Calculated properties

Calculations on Ba2ZnGa4Si3 (barium zinc gallium silicide) (space group P-4m2) with r2SCAN yield a DOS at E_F of 0.26 per eV per atom.
With r2SCAN, we obtain for the Zr-Tc-Zn compound Zr3TcZn2 (space group P4/mmm) a DOS at E_F of 0.55 per eV per atom.
Calculations on the Ti-Mo-Rh compound Ti2MoRh (space group P4/mmm) with r2SCAN yield a DOS at E_F of 0.82 per eV per atom.
Calculations on A15 Mo3Al with r2SCAN yield a DOS at E_F of 0.43 per eV per atom.
With r2SCAN, we obtain for the Tb-Rh-Sn compound TbRhSn (space group P-62m) a DOS at E_F of 0.67 per eV per atom.
With r2SCAN, we obtain for Zr2NiZn (space group P4/mmm) a DOS at E_F of 0.64 per eV per atom.
Calculations on Cu2TeSe (space group R3m) with r2SCAN yield a DOS at E_F of 0.80 per eV per atom.
With r2SCAN, we obtain for the Pd-Pt-Ga compound Pd3Pt3Ga2 (space group Pmmm) a DOS at E_F of 0.87 per eV per atom.
With r2SCAN, we obtain for Ba2PdGa3Ge4 (barium palladium gallium germanide) (space group P-4m2) a DOS at E_F of 0.31 per eV per atom.
With r2SCAN, we obtain for the Co-Pt compound Co5Pt (space group Amm2) a DOS at E_F of 0.79 per eV per atom.
Calculations on W2FeB2 (space group Immm) with r2SCAN yield a DOS at E_F of 0.41 per eV per atom.
Calculations on the Ca-Mg-Cu compound CaMg7Cu5 (space group Imm2) with r2SCAN yield a DOS at E_F of 0.38 per eV per atom.